{"formula": "Al0.25Ga0.75N(0001)–Al2O3 interface structure", "case": "Al atom (bonded to 5 O at 1.77 to 2.25 Å; 3.3 Å from the defect's centre; 1.9 Å into the amorphous Al2O3 from the interface at the Ga face (0001) of Al0.25Ga0.75N) at interstitial H (charge +1; 0.7 Å into the amorphous Al2O3 from the interface at the Ga face (0001) of Al0.25Ga0.75N) in a stack", "xc": "PBEsol ΔSCF on HSE06 geometries", "remark": "atoms' shifts narrowly missed their lab check; one small model of the interface; the glass has partly ordered; a bond of the stack has broken; the frozen core made Al's shifts 12% off in test molecules", "Al 2p core-level shift relative to the same atom in the defect-free structure [eV]": 0.26, "initial-state component of the Al 2p CLS vs. the same atom in the defect-free cell [eV]": 0.28, "final-state contribution to the Al 2p core-level shift relative to the same atom without the defect [eV]": -0.02}
{"formula": "In0.5Ga0.5As(110)–Al2O3 interface structure", "case": "Al atom (bonded to 1 F at 1.74 Å and 4 O at 1.82 to 1.89 Å; bonded to the added F; 2.4 Å into the amorphous Al2O3 from the interface) at an As dangling bond (backed by two Ga and one In) with added F (charge 0; 0.3 Å into the amorphous Al2O3 from the interface) in a stack", "xc": "PBEsol ΔSCF on HSE06 geometries", "remark": "atoms' shifts narrowly missed their lab check; one small model of the interface; the alloy is an ordered stand-in; the passivant doesn't stay bonded at the defect; the defect has rebonded away from its first site; the frozen core made Al's shifts 12% off in test molecules", "Al 2p core-level shift with respect to the mean binding energy in the interior of a-Al2O3 without the defect [eV]": -0.61, "Al 2p initial-state shift with respect to the average binding energy in the interior of the amorphous Al2O3 without the defect [eV]": -0.64, "ΔBE(Al 2p), final-state component, w.r.t. avg. BE inside defect-free a-Al2O3 [eV]": 0.03}
{"formula": "amorphous HfO2 capacitor with Ti3AlC(001) electrodes", "case": "Al atom (bonded to 1 O at 1.85 Å and 6 Ti at 2.73 to 2.85 Å; bonded to the added O; 0.3 Å into the electrode from the electrode's outer plane) at interstitial O (1.2 Å outside the electrode's outer plane) in a stack", "xc": "PBEsol ΔSCF on r²SCAN geometries", "remark": "atoms' shifts narrowly missed their lab check; one small model of the interface; includes a wider rearrangement of the stack; the stack's own moments are left out; the frozen core made Al's shifts 12% off in test molecules", "Al 2p core-level shift relative to the same atom in the defect-free structure [eV]": 0.56, "initial-state component of the Al 2p CLS vs. the same atom in the defect-free cell [eV]": 0.43, "final-state contribution to the Al 2p core-level shift relative to the same atom without the defect [eV]": 0.13}
{"formula": "cubic O3Sc2", "case": "F–Al complex (F_{O}–Al_{Sc}), charge +1, on the Sc site with 6 O at 2.12 Å, atom: Al with 5 O at 1.85 to 1.94 Å and 1 F at 2.29 Å, part of the defect", "xc": "HSE06 ΔSCF on r²SCAN geometries", "remark": "such values missed their lab check, which had only other elements", "Al 2p binding energy minus that of aluminum substituting for scandium in charge state 0 [eV]": 0.44}
{"formula": "amorphous Al2O3 film on amorphous InGaZnO4", "case": "Al atom (bonded to 4 O at 1.77 to 1.96 Å and 1 F at 1.78 Å; bonded to the added F; 3.3 Å into the amorphous Al2O3 from the other interface) at an O vacancy with added 2 F (charge 0; 5.6 Å into the amorphous Al2O3 from the interface) in a stack", "xc": "r²SCAN ΔSCF on HSE06 geometries", "remark": "atoms' shifts narrowly missed their lab check; one small model of the interface; the frozen core made Al's shifts 12% off in test molecules", "Al 2p core-level shift with respect to the mean binding energy in the interior of a-Al2O3 without the defect [eV]": 0.63}
{"formula": "Al2O3/4H-SiC(0001)", "case": "Al atom (bonded to 2 O at 1.77 to 1.78 Å and 1 C at 1.97 Å; 1.9 Å from the defect's centre; 1.1 Å into the amorphous Al2O3 from the interface at the C face (000-1) of 4H-SiC) at an O vacancy (charge 0; 1.8 Å into the amorphous Al2O3 from the interface at the C face (000-1) of 4H-SiC) in a stack", "xc": "r²SCAN ΔSCF on HSE06 geometries", "remark": "atoms' shifts narrowly missed their lab check; one small model of the interface; the frozen core made Al's shifts 12% off in test molecules", "Al 2p core-level shift relative to the same atom in the defect-free structure [eV]": -0.38}
{"formula": "cubic O3Y2", "sg": "Ia-3, #206", "case": "H–Al complex (H_{i}–Al_{Y}), charge +1, on the Y site with 6 O at 2.25 to 2.33 Å, atom: Al with 4 O at 1.82 to 1.84 Å, part of the defect", "xc": "PBEsol ΔSCF on r²SCAN geometries", "remark": "such values missed their lab check, which had only other elements", "Al 2p binding energy minus that of aluminum substituting for yttrium in charge state 0 [eV]": 0.29}
{"formula": "h-BN", "case": "B–Al complex (B_{N}–Al_{B}), at the measured lattice, charge 0, atom: Al with 3 N at 1.80 to 2.08 Å and 1 B at 2.09 Å, part of the defect", "xc": "HSE06 ΔSCF on r²SCAN geometries", "remark": "such values missed their lab check, which had only other elements", "Al 2p binding energy minus that of aluminum substituting for boron in charge state 0 [eV]": 0.47}
{"formula": "beta-Ga2O3", "sg": "C2/m", "case": "Al on Ga's site next to Zr on Ga's site, charge +1, on the Ga site with 6 O at 1.94 to 2.07 Å, atom: Al with 6 O at 1.86 to 2.03 Å, part of the defect", "xc": "PBEsol ΔSCF on r²SCAN geometries", "remark": "such values missed their lab check, which had only other elements", "Al 2p binding energy minus that of aluminum substituting for gallium in charge state 0 [eV]": 0.44}
{"formula": "amorphous HfO2 on amorphous Al2O3", "case": "Al atom (bonded to 4 O at 1.72 to 1.93 Å; 2.7 Å from the defect's centre; 5.1 Å into the amorphous Al2O3 from the other interface) at an O vacancy (charge +2; 4.2 Å into the amorphous Al2O3 from the interface) in a stack", "xc": "HSE06 ΔSCF", "remark": "atoms' shifts narrowly missed their lab check; one small model of the interface; includes a wider rearrangement of the stack; the frozen core made Al's shifts 12% off in test molecules", "Al 2p core-level shift with respect to the mean binding energy in the interior of a-Al2O3 without the defect [eV]": 0.76}